First-principles data

1. wurtzite aluminium nitride, Zn-Li pair (Zn_Al–Li_Al), charge 0, spin 3/2, about Cs symmetry, nucleus: N with 3 Al at 1.89 to 1.92 Å and 1 Li at 2.13 Å, with the most spin, mean of 2 alike: PBEsol on HSE06 geometries ¹⁴N Fermi contact hyperfine constant 3.96 MHz, nitrogen-14 anisotropic hyperfine parameter (A∥ − a)/2 8.18 MHz, ¹⁴N NQCC 3.74 MHz, atomic spin population (Voronoi partitioning) 0.547 electrons
2. wurtzite gallium mononitride (P6₃mc), In-B pair (In_Ga–B_Ga), charge +1, spin 1/2, about C1 symmetry, nucleus: N with 4 Ga at 1.95 Å, 2.97 Å from the atom with the most spin: r2SCAN on HSE06 geometries (remark: in a test radical the isotropic part was over 25% off the all-electron value) ¹⁴N Fermi contact hyperfine constant 5.30 MHz, nitrogen-14 anisotropic hyperfine parameter (A∥ − a)/2 2.92 MHz
3. hexagonal boron nitride, O-N pair (O_N–N_B), at the measured lattice, charge 0, spin 1/2, about Cs symmetry, nucleus: N with 1 N at 1.39 Å and 2 B at 1.44 to 1.48 Å, 1.39 Å from the atom with the most spin, mean of 2 alike: PBEsol on HSE06 geometries ¹⁴N Fermi contact hyperfine constant -3.06 MHz, nitrogen-14 anisotropic hyperfine parameter (A∥ − a)/2 3.48 MHz, ¹⁴N NQCC 3.36 MHz, atomic spin population (Voronoi partitioning) 0.067 electrons